Computed values

Q: What does DFT (r2SCAN) give for an O atom (bonded to 3 In; 3.92 Å from the defect) at interstitial H (charge -1; as a hydroxyl; nearest metals In at 2.6 Å, In at 2.6 Å, In at 2.8 Å, In at 2.9 Å and In at 3.0 Å) in amorphous form of In2O3 (remark: such values missed their lab check; a learned potential made the glass; it may ionize in a larger cell; metals trap two of the electrons, and in HSE06 such forms are almost never as stable as charge +1; includes a lasting rearrangement of the glass)?
A: The ¹⁷O quadrupole coupling constant (C_Q) is 4.38 MHz and the η_Q is 0.23.

Task: estimate the HSE06 on r2SCAN geometries result for an O atom (bonded to 1 In and 2 Ga; 2.84 Å from the defect) at an O vacancy holding one H (charge +1; as H on metal; the missing O was bonded to 3 In and 1 Zn; nearest metals In at 1.9 Å, In at 2.2 Å, In at 2.3 Å, Ga at 3.5 Å and Zn at 3.5 Å) in non-crystalline In–Ga–Zn oxide with [In]:[Ga]:[Zn] = 2:1:1 (remark: such values missed their lab check; a learned potential made the glass; includes a lasting rearrangement of the glass).
Answer: ¹⁷O quadrupole coupling constant (C_Q) 5.22 MHz

Task: estimate the LAK on r2SCAN geometries result for an O atom (of a hydroxyl; neighbours In at 2.18 Å (which has 6 O), In at 2.30 Å (6 O), In at 2.42 Å (5 O); H at 0.972 Å; 0.97 Å from the defect) at interstitial H (charge -1; as a hydroxyl; nearest metals In at 2.7 Å, In at 2.8 Å, In at 2.9 Å, In at 3.0 Å and Zn at 3.1 Å) in non-crystalline In–Ga–Zn oxide with [In]:[Ga]:[Zn] = 3:1:1 (remark: such values missed their lab check; a learned potential made the glass; metals trap two of the electrons, and in HSE06 such forms are almost never as stable as charge +1; includes a lasting rearrangement of the glass).
Answer: ¹⁷O quadrupole coupling constant (C_Q) -7.09 MHz and η_Q 0.26

Q: What does HSE06 on r2SCAN geometries give for an O atom (bonded to 2 In, 1 Ga and 1 Zn; 2.97 Å from the defect) at an O vacancy holding one H (charge -1; as H on metal; the missing O was bonded to 2 In and 1 Ga; nearest metals Ga at 1.7 Å, In at 1.8 Å, In at 2.2 Å, Ga at 3.3 Å and Zn at 3.5 Å) in a-InGaZnO4 obtained at a quenching rate of 3 K ps⁻¹ (remark: such values missed their lab check; a learned potential made the glass; it may ionize in a larger cell; metals trap two of the electrons, and in HSE06 such forms are almost never as stable as charge +1; the sign means little, as η is near 1)?
A: The ¹⁷O quadrupole coupling constant (C_Q) is 2.68 MHz.

Task: estimate the HSE06 on r2SCAN geometries result for an O atom (of a hydroxyl; neighbours Ga at 1.85 Å (which has 4 O), Ga at 1.94 Å (5 O); H at 1.008 Å; 1.01 Å from the defect) at interstitial H (charge +1; as a hydroxyl; nearest metals Ga at 2.2 Å, Ga at 2.3 Å, Ga at 2.6 Å, Ga at 2.9 Å and Ga at 2.9 Å) in amorphous form of Ga2O3 (remark: such values missed their lab check; a learned potential made the glass; includes a lasting rearrangement of the glass).
Answer: ¹⁷O quadrupole coupling constant (C_Q) 4.77 MHz and η_Q 0.60

Task: estimate the HSE06 on r2SCAN geometries result for an O atom (bonded to 1 In and 2 Ga at 1.88 to 2.13 Å) (the higher in coupling of 2 such) in a-InGaO (In:Ga = 1:5) (defect-free, quenched sample 2) (remark: such values missed their lab check; a learned potential made the glass).
Answer: ¹⁷O quadrupole coupling constant (C_Q) 6.57 MHz

Task: estimate the DFT (r2SCAN) result for an O atom (bonded to 1 In, 1 Ga and 1 Zn at 1.89 to 2.10 Å) in non-crystalline In–Ga–Zn oxide with [In]:[Ga]:[Zn] = 2:1:2 (defect-free, quenched sample 2) (remark: such values missed their lab check; a learned potential made the glass).
Answer: ¹⁷O quadrupole coupling constant (C_Q) 5.58 MHz and η_Q 0.62

Q: What does DFT (r2SCAN) give for an O atom (bonded to 2 In and 2 Zn; 3.97 Å from the defect) at interstitial H (charge +1; as a hydroxyl; nearest metals Ga at 2.4 Å, In at 2.7 Å, Ga at 2.8 Å, In at 2.8 Å and In at 2.8 Å) in amorphous In-Ga-Zn oxide (In:Ga:Zn = 4:2:3) (remark: such values missed their lab check; a learned potential made the glass)?
A: The ¹⁷O quadrupole coupling constant (C_Q) is 2.50 MHz and the η_Q is 0.37.

Q: What does HSE06 on r2SCAN geometries give for an O atom (bonded to 4 In; 3.71 Å from the defect) at interstitial H (charge +1; as a hydroxyl; nearest metals In at 2.4 Å, In at 2.7 Å, In at 2.8 Å, In at 2.9 Å and In at 3.3 Å) in a-InZnO (In:Zn = 2:1) (remark: such values missed their lab check; a learned potential made the glass)?
A: The ¹⁷O quadrupole coupling constant (C_Q) is -3.03 MHz.

Q: What does r2SCAN with semicore states give for an O atom (bonded to 1 Ga and 2 Zn at 1.79 to 1.92 Å) in non-crystalline In–Ga–Zn oxide with [In]:[Ga]:[Zn] = 1:3:2 (defect-free, quenched sample 3) (remark: such values missed their lab check; a learned potential made the glass)?
A: The ¹⁷O quadrupole coupling constant (C_Q) is 4.61 MHz.

Q: What does LAK on r2SCAN geometries give for an O atom (bonded to 1 In and 3 Zn; 2.64 Å from the defect) at an O vacancy (charge 0; the missing O was bonded to 1 Ga and 3 Zn; nearest metals Zn at 1.4 Å, Zn at 1.6 Å, Zn at 2.0 Å, Ga at 2.5 Å and Zn at 2.9 Å) in non-crystalline In–Ga–Zn oxide with [In]:[Ga]:[Zn] = 1:3:6 (remark: such values missed their lab check; a learned potential made the glass; the sign means little, as η is near 1)?
A: The ¹⁷O quadrupole coupling constant (C_Q) is 1.09 MHz.

Q: What does LAK on r2SCAN geometries give for an O atom (bonded to 2 In and 2 Zn; 3.74 Å from the defect) at interstitial H (charge +1; as a hydroxyl; nearest metals Zn at 2.1 Å, Zn at 2.4 Å, In at 2.6 Å, In at 2.7 Å and Zn at 2.7 Å) in amorphous In-Zn oxide (In:Zn = 1:3) (remark: such values missed their lab check; a learned potential made the glass; includes a lasting rearrangement of the glass)?
A: The ¹⁷O quadrupole coupling constant (C_Q) is 3.13 MHz.

Task: estimate the HSE06 on r2SCAN geometries result for an O atom (bonded to 2 Ga and 1 Zn; 2.60 Å from the defect) at an O vacancy holding one H (charge -1; as H on metal; the missing O was bonded to 3 Ga; nearest metals Ga at 1.5 Å, Ga at 1.7 Å, Ga at 2.1 Å, Ga at 3.2 Å and Ga at 3.4 Å) in a-GaZnO (Ga:Zn = 5:1) (remark: such values missed their lab check; a learned potential made the glass; metals trap two of the electrons, and in HSE06 such forms are almost never as stable as charge +1).
Answer: ¹⁷O quadrupole coupling constant (C_Q) 5.50 MHz

Q: What does LAK on r2SCAN geometries give for an O atom (bonded to 1 In, 1 Ga and 1 Zn; 3.50 Å from the defect) at an O vacancy (charge +2; the missing O was bonded to 3 In; nearest metals In at 2.3 Å, In at 2.5 Å, In at 2.7 Å, Ga at 3.3 Å and Ga at 3.9 Å) in amorphous In-Ga-Zn oxide (In:Ga:Zn = 1:2:1) (remark: such values missed their lab check; a learned potential made the glass)?
A: The ¹⁷O quadrupole coupling constant (C_Q) is 4.34 MHz.

Task: estimate the DFT (r2SCAN) result for an O atom (bonded to 3 In and 1 Zn; 2.51 Å from the defect) at interstitial H (charge -1; as a hydroxyl; nearest metals Zn at 2.5 Å, Zn at 2.6 Å, Zn at 2.6 Å, In at 2.9 Å and In at 2.9 Å) in amorphous In-Ga-Zn oxide (In:Ga:Zn = 5:1:3) (remark: such values missed their lab check; a learned potential made the glass; metals trap two of the electrons, and in HSE06 such forms are almost never as stable as charge +1; includes a lasting rearrangement of the glass).
Answer: ¹⁷O quadrupole coupling constant (C_Q) 1.82 MHz and η_Q 0.42

Task: estimate the DFT (r2SCAN) result for an O atom (bonded to 4 In; 3.29 Å from the defect) at an O vacancy (charge 0; the missing O was bonded to 4 In; nearest metals In at 1.9 Å, In at 2.1 Å, In at 2.3 Å, In at 2.3 Å and In at 3.4 Å) in non-crystalline In–Ga–Zn oxide with [In]:[Ga]:[Zn] = 10:1:1 (remark: such values missed their lab check; a learned potential made the glass).
Answer: ¹⁷O quadrupole coupling constant (C_Q) -1.59 MHz and η_Q 0.86

Q: What does LAK on r2SCAN geometries give for an O atom (bonded to 4 In; 2.67 Å from the defect) at an O vacancy (charge +2; the missing O was bonded to 3 In and 1 Ga; nearest metals Ga at 2.1 Å, In at 2.5 Å, In at 2.5 Å, In at 2.6 Å and Zn at 2.8 Å) in non-crystalline In–Ga–Zn oxide with [In]:[Ga]:[Zn] = 4:1:1 (remark: such values missed their lab check; a learned potential made the glass)?
A: The ¹⁷O quadrupole coupling constant (C_Q) is 2.05 MHz.

Task: estimate the DFT (r2SCAN) result for an O atom (bonded to 2 Ga and 2 Zn; to 1 In, 1 Ga and 1 Zn without the defect; 1.94 Å from the defect) at an O vacancy (charge +2; the missing O was bonded to 2 Ga and 1 Zn; nearest metals Zn at 1.9 Å, Ga at 2.2 Å, Zn at 2.5 Å, Zn at 2.6 Å and Ga at 2.9 Å) in non-crystalline In–Ga–Zn oxide with [In]:[Ga]:[Zn] = 1:1:2 (remark: such values missed their lab check; a learned potential made the glass; includes a lasting rearrangement of the glass).
Answer: ¹⁷O quadrupole coupling constant (C_Q) 3.85 MHz and η_Q 0.48

Q: What does DFT (r2SCAN) give for an O atom (bonded to 4 In; 3.50 Å from the defect) at an O vacancy (charge +2; the missing O was bonded to 4 In; nearest metals In at 1.8 Å, In at 2.3 Å, In at 2.7 Å, In at 2.7 Å and In at 3.4 Å) in a-InZnO (In:Zn = 1:1) (remark: such values missed their lab check; a learned potential made the glass; the structure isn't a minimum in HSE06; includes a lasting rearrangement of the glass)?
A: The ¹⁷O quadrupole coupling constant (C_Q) is -2.36 MHz and the η_Q is 0.42.

Task: estimate the DFT (r2SCAN) result for an O atom (of a hydroxyl; neighbours Zn at 2.04 Å (which has 4 O), In at 2.17 Å (6 O), In at 2.24 Å (5 O); H at 0.979 Å; 0.98 Å from the defect) at interstitial H (charge +1; as a hydroxyl; nearest metals Zn at 2.5 Å, In at 2.5 Å, In at 2.7 Å, In at 2.7 Å and In at 2.8 Å) in a-InZnO (In:Zn = 1:2) (remark: such values missed their lab check; a learned potential made the glass).
Answer: ¹⁷O quadrupole coupling constant (C_Q) -5.81 MHz and η_Q 0.36

Task: estimate the HSE06 on r2SCAN geometries result for an O atom (bonded to 3 In and 1 Ga at 1.98 to 2.18 Å) in amorphous In-Ga oxide (In:Ga = 3:1) (defect-free, quenched sample 2) (remark: such values missed their lab check; a learned potential made the glass).
Answer: ¹⁷O quadrupole coupling constant (C_Q) 1.47 MHz

Q: What does LAK on r2SCAN geometries give for an O atom (bonded to 2 Ga and 1 Zn; 3.28 Å from the defect) at interstitial H (charge +1; as a hydroxyl; nearest metals Ga at 2.4 Å, Ga at 2.4 Å, Ga at 2.9 Å, Ga at 3.1 Å and Ga at 3.7 Å) in a-GaZnO (Ga:Zn = 1:1) (remark: such values missed their lab check; a learned potential made the glass)?
A: The ¹⁷O quadrupole coupling constant (C_Q) is 4.85 MHz.